Computed values

When Cr2H(NH2)5 (P1) is calculated with r²SCAN, the calculated band gap is 2.64 eV.
When hcp TcH is calculated with r²SCAN, the formation energy is -0.08 eV/atom.
When Ba3Ag2C6S4 (R32, no. 155) is calculated with r2SCAN+rVV10, the volume is 19.8 Å³/atom.
We ran r2SCAN+U on ZnVSiO4 (Cmcm, no. 63) and found that its density is 4.63 g/cm³.
When sodium thioantimonate (I-43m, no. 217) is calculated with G0W0 from r2SCAN (with r2SCAN's spin-orbit coupling added), the calculated least direct gap by G0W0 with spin-orbit coupling is 3.95 eV and the calculated excess of the least direct gap over the band gap by G0W0 with spin-orbit coupling is 0.11 eV.
When Ti2Pd2In (P42/mnm, no. 136) is calculated with r²SCAN, the volume is 16.9 Å³/atom.
When Ho2Ir5B2 (R-3m) is calculated with GGA-PBE, the shear modulus is 97 GPa and the Young's modulus is 254 GPa.
When Sc5VC4F4 (P3m1, no. 156) is calculated with r2SCAN+rVV10, the volume is 11.9 Å³/atom.
When KTaS3 (Cc, no. 9) is calculated with HSE, the calculated band gap is 1.85 eV.
We ran r2SCAN+rVV10 on MnCl4 (P2/c) and found that its magnetic moment is 0.00 μB/atom.
We ran PBEsol+DMFT at 600 K with a fixed double counting, paramagnetic on ThCo2Ni3 (P6/mmm, no. 191) (double counting: fixed, kelvin: 600) and found that its paramagnet's gap by DMFT is 0.0 eV, its mass enhancement by DMFT is 1.8, its electronic heat capacity coefficient γ by DMFT, per formula unit is 59.7 mJ/(mol K²), its paramagnet's largest lasting local moment along one axis by DMFT is 0.6 μB and its largest instantaneous local moment along one axis by DMFT is 1.52 μB.
We ran GGA-PBEsol on Ag5V2Se8 (P-42m, no. 111) and found that its formation energy is -0.28 eV/atom.